Simulation summary

| formula | space group | system | functional | remark | result | experimental value |
|---|---|---|---|---|---|---|
| TaMn2Ge | Fm-3m | - | hybrid DFT (HSE06) | - | electronic DOS in a window of about ±0.2 eV centered on the Fermi energy 0.259 states/eV per atom; spin polarization near the Fermi level -30.84 %; highest spin magnetic moment among all atomic sites 3.594 μB | - |
| Pb7Se4Te3 | Immm | neutral Te_i, 28-atom cell, from the pure elements | DFT (r2SCAN) | doubtful: the cell, or its vacuum, may be too small for this result | E_f 2.12 eV | - |
| ordered NbMoS2.5Se1.5 | P1 | P_Se (site 1 of 3), 1 in 6 | r2SCAN+D3(BJ) | - | electronic DOS in a window of about ±0.4 eV centered on the Fermi energy 0.518 states/eV per atom | - |
| Pb2CdSnSe4 | R-3m | neutral V_Pb, 32-atom cell | hybrid DFT (HSE06) | doubtful | calculated largest energy gap near the Fermi level 0.337 eV | - |
| ZnCuMo2O8 | P-1 | - | DFT (PBEsol) | - | E_form -1.67 eV atom⁻¹ | - |
| G-phase Ti6Co7Al16 | - | neutral Co_Ti, 29-atom cell, from the pure elements | hybrid DFT (HSE06) | doubtful: it includes the strain energy of another functional's geometry | E_f 0.85 eV | - |
| Ca2MnWN4 | Pmn21 | neutral Mn_Ca, 32-atom cell, from the pure elements | DFT (r2SCAN) | - | E_f 1.99 eV | - |
| ordered TlBr0.8I0.2(100) surface | C2/m | 6.8 Å film | DFT (PBEsol) | - | valence band maximum below the vacuum level 5.39 eV | - |
| Sc4RuIr3 | I4/mmm | - | r2SCAN+D3(BJ)-ATM+SOC | - | electronic DOS in a window of about ±0.4 eV centered on the Fermi energy 0.285 states/eV per atom | - |
| ordered Si0.5Ge0.5 | R3 | neutral V_Si (next to 2 Ge and 2 Si), 32-atom cell | hybrid DFT (HSE06) | - | calculated highest occupied to lowest unoccupied eigenvalue gap 0.000 eV | - |
| Rb2LiTiCl6 | P-3m1 | neutral Ti_i, 30-atom cell | DFT (r2SCAN) | - | net spin magnetisation per cell 5 μB; highest spin magnetic moment among all atomic sites 1.308 μB | - |
| Bi2Sb2S3 | R-3m | - | HSE06+D3(BJ) | - | calculated highest occupied to lowest unoccupied eigenvalue gap 0.089 eV | - |
| geikielite (MgTiO3) | R-3 | (10-11) surface, 8.3 Å film | r2SCAN+D3(BJ) | - | calculated minimum direct band gap 3.842 eV | bulk MgTiO3 (geikielite, R-3): band gap 3.7 eV |
| ordered CuSn0.75Si0.25P2 | C2 | - | DFT (PBEsol) | - | electronic DOS in a window of about ±0.4 eV centered on the Fermi energy 0.438 states/eV per atom | - |
| Ni2CuGe4 | R-3m | - | DFT (PBEsol) | - | volume per atom 14.6 A^3/atom | - |
| CsLi2H6N3 | Cmcm | P_N (5-fold site), 1 in 12 | hybrid DFT (HSE06) | doubtful: it includes the strain energy of another functional's geometry | substitution energy E_sub 0.70 eV | - |
| Mg2CdSe3 | Cc | As_Se (site 2 of 3), 1 in 18 | MACE-MPA-0 (machine-learned potential) | - | substitution energy E_sub 1.79 eV | - |
| Nb4VSn2(0001) surface | R-3m | 13.1 Å film | DFT (r2SCAN) | - | WF 4.01 eV | - |
| Li5PS | P4/mmm | C_P, 1 in 8 | DFT (PBEsol) | doubtful | net spin magnetisation per cell 0.259 μB; highest spin magnetic moment among all atomic sites 0.103 μB | - |
| SnGe2STe2 | P3m1 | neutral V_Sn, 24-atom cell, from the pure elements | hybrid DFT (HSE06) | doubtful: it includes the strain energy of another functional's geometry | E_f 0.94 eV | - |
| HfZr2NbS8 | C2/m | two-dimensional crystal, 1 layer | rev-vdW-DF2 | - | energy of cleavage 0.36 J/m2 | - |
| Nb3Zn | Pm-3n | neutral C_i, 32-atom cell, Zn-rich | MACE-MPA-0 (machine-learned potential) | - | E_f 0.82 eV | - |
| CrRuIrGa(110) surface | F-43m | 6.3 Å film | DFT (LDA) | not the ground state | WF 4.88 eV | - |
| Sr2CaI6 | - | neutral V_Ca in a sheet, 45-atom cell | HISS | - | calculated largest energy gap near the Fermi level 3.391 eV; calculated highest occupied to lowest unoccupied eigenvalue gap 1.952 eV; net spin magnetisation per cell 2 μB; highest spin magnetic moment among all atomic sites 0.422 μB | - |
| WC-type RuB(11-20) surface | - | 9.9 Å film | optPBE-vdW | - | electronic DOS in a window of about ±0.2 eV centered on the Fermi energy 0.505 states/eV per atom | - |
| 4H-GeC | P63mc | neutral Ge-on-C antisite (site 1 of 2), 32-atom cell, C-rich | DFT (PBEsol) | - | E_f 2.26 eV | - |
| high-pressure clinoenstatite (MgSiO3) | - | C_Si, 8.33% C | hybrid DFT (HSE06) | - | cell parameter a 9.393 Å; b lattice parameter 8.826 Å; c-axis lattice parameter 4.981 Å; average distance from the dopant site to its 4 nearest neighbors 1.417 Å; volumetric strain based on volume per atom -1.395 % | - |
| MnCoGe | P63/mmc | - | HISS | - | total magnetic moment per atom 1.50 μB/atom | saturation moment per atom 0.92 μB (Ni2In type) |
| Zn2BiVO6 | P-1 | P_O (site 1 of 6), 1 in 24 | DFT (PBEsol) | - | net spin magnetisation per cell 1 μB; highest spin magnetic moment among all atomic sites 0.328 μB | - |
| MnFe2Al3 | P4/mmm | - | DFT (PBEsol) | - | K_0 175 GPa | - |
| MgSiPAs(010) surface | Cc | 8.3 Å film | DFT (r2SCAN) | - | surface energy σ 0.82 J/m2 | - |
| zincblende AlN | - | Te_Al, 1 in 27 | TM | doubtful | net spin magnetisation per cell 0.331 μB; highest spin magnetic moment among all atomic sites 0.045 μB | - |